Simulation summary

## ordered MgSe0.2S0.8 (#160)
r2SCANh results
volume: 18.1 Å3/atom